| Crystal | Functional | d(Nb-N) to the leaving ligand in the reactant [Å] | Cumulative Wiberg-Mayer bond order of the leaving ligand to the remaining fragment | Relaxed stretching force constant of the bond being broken [N/m] | net Bader charge on the leaving group in the reactant [e] | Vertical electronic dissociation energy (unrelaxed fragments) [kJ/mol] |
|---|---|---|---|---|---|---|
| gas-phase reaction Nb(NEtMe)5 → Nb(NEtMe)4 + NEtMe | PBE0-D3(BJ) | 2.043 | 0.92 | 247 | -0.51 | 329 |
| gas-phase reaction NbF4(NH2) → NbF4 + NH2 | PBE0-D3(BJ) | 1.936 | 1.14 | 405 | -0.41 | 405 |
| the gas-phase reaction NbCl4(NHMe) → NbCl4 + NHMe | PBE0-D3(BJ) | 1.928 | 1.19 | 358 | -0.32 | 359 |